Computed values

With r2SCAN, we obtain for a Sb dopant on a Si site in Y3Ag3Si2Ge [P31m] (substitution level 1/6) a lattice constant a of 7.101 Å, a lattice constant c of 4.253 Å, a mean distance from the doped site to its 9 nearest neighbours of 3.007 Å and a change in volume per atom of 1.870 %.
With PBEsol, we obtain for Cu4Bi4Hf2O8Se3S [Amm2] (remark: doubtful: the cell and its end members may not have kept one structure) an energy of mixing from Cu2Bi2HfO4Se2 and Cu2Bi2HfO4S2 in the I4/mmm structure of 1.415 meV/atom.
Calculations on SrEuCa12 intermetallic [R-3] with MACE-MPA-0 (machine-learned potential) yield an elastic constant C44 of 7.35 GPa, a highest zone-centre vibration of the computed cell of 155.6 cm⁻¹, an energy of mixing from EuCa6 and SrCa6 in the R-3 structure of 1.857 meV/atom, a Poisson's ratio (Hill average) of 0.300, a longitudinal speed of sound in a polycrystal of 3.668 km/s and a transverse speed of sound in a polycrystal of 1.960 km/s.
Calculations on a neutral O vacancy (site 4 of 4) in Mg4SnSiO8 [P3m1] (42-atom cell) with GW (G0W0@r2SCAN) yield a calculated widest gap near the Fermi level of 4.607 eV and a calculated gap between filled and empty levels of 4.607 eV.
With WC, we obtain for a Pb dopant on a Ga site in Ga2Si2O7 [C2/m] (substitution level 1/8) a net spin moment of the cell of 0.998 μB and a largest spin moment on one atom of 0.263 μB.
Calculations on BaScAu [P4/nmm] with HSE06 yield a density of states within about 0.2 eV of the Fermi level of 1.284 states/eV per atom.
With vdW-DF-cx, we obtain for a nanosheet of MoReS3Te [Pmn21] (4-layer-thick film) (remark: doubtful) a work function of 4.4 eV.
With r2SCAN, we obtain for the (11-20) facet of PtNi2Cu3 intermetallic [P-6m2] (3.9 Å thick film) a surface energy of 2.0 J/m².
With HSE06, we obtain for the (100) facet of Cd2HgTe3 (cadmium mercury telluride) [Pmn21] (4.6 Å thick film) an ionization potential of 5.7 eV.
With PBEsol, we obtain for a Si dopant on a Ge site in TiCu2Ge (titanium copper germanide) [P4/mmm] (dopant: Si, 25%) a density of states within about 0.4 eV of the Fermi level of 0.581 states/eV per atom.
Calculations on a Si dopant on a S site in 1T-NbS2 [P-3m1] (dopant: Si, 2.78%) with optB88-vdW (remark: doubtful: the cells may differ in a second way, such as a distortion that only some of them made, so their differences needn't come from the stated change) yield a density of states within about 0.4 eV of the Fermi level of 0.481 states/eV per atom.
With r2SCAN+D3(BJ)-ATM, we obtain for a neutral O interstitial defect in ZrTi4NbN6 (zirconium titanium niobium nitride) [P3m1] (48-atom supercell, elemental reference states) a formation energy of 1.0 eV.